Calculated properties

Q: What does r2SCAN+rVV10 give for Sc<sub>5</sub>Co<sub>4</sub>Pd (space group P4/mmm) (remark: doubtful: the cells may be in different spin or electronic states, so their differences needn't come from the stated change)?
A: The volume is 15 Å³/atom.

Task: estimate the mBEEF result for Pt<sub>6</sub>CdAg<sub>3</sub> (space group Pm) (biaxial ε<sub>∥</sub> = +2.25%, (010) plane).
Answer: calculated band gap 0.0 eV

Task: estimate the DFT-LDA result for CdI2-type SnSe<sub>2</sub> (external pressure of 2 GPa).
Answer: calculated smallest direct gap 0.745 eV
Experiment gives SnSe2 (CdI2 type (C6), P-3m1) at ambient pressure a smallest direct gap of 1.62 eV (direct transition, optical absorption).

Q: What does HSEsol give for cristobalite-type PNO (space group I2<sub>1</sub>2<sub>1</sub>2<sub>1</sub>)?
A: The calculated band gap is 6.7 eV.

Q: What does r2SCAN meta-GGA give for Ca<sub>2</sub>AgO<sub>6</sub>I (space group R3) (uniaxial ε_[1-100] = +4.5%, ε<sub>⊥</sub> = 0) (remark: without LO-TO splitting)?
A: The highest zone-center phonon is 666 cm-1.

Task: estimate the r2SCAN meta-GGA result for Cd2Be2S3Se (space group R3m).
Answer: lowest optical phonon at the zone centre (negative if imaginary) 31.95 cm⁻¹, mean electronic relative permittivity 5.454 and long-wavelength refractive index (mean over directions) 2.335

Q: What does HSE12s give for ZrIr<sub>2</sub>Ni (space group P4/mmm)?
A: The volume is 14 Å³/atom.

Task: estimate the r2SCAN+rVV10 result for NbIrCo<sub>4</sub> (space group F-43m).
Answer: formation energy -0.2 eV/atom

Task: estimate the r2SCAN meta-GGA result for InAl<sub>2</sub>N<sub>3</sub> (space group I-4m2).
Answer: calculated smallest direct gap 2.220 eV

Q: What does DFT (PBEsol) give for Ac3LuO6 (space group Cm)?
A: The bulk modulus is 89 GPa.

Q: What does DFT (PBEsol) give for Rh<sub>2</sub>NiIn<sub>4</sub> (space group I4/mmm)?
A: The formation energy is -0.3 eV/atom.

Q: What does r2SCAN meta-GGA give for SrRhGa (space group P4/nmm) (-0.75% biaxial strain in the (001) plane)?
A: The lattice constant a is 4.365 Å, the lattice constant c is 7.490 Å, the density is 6.056 g/cm³, the mean distance to the nearest neighbour is 2.722 Å, the shortest distance from Ga to its first shell of neighbours is 2.501 Å and the longest distance from Ga to its first shell of neighbours is 2.501 Å.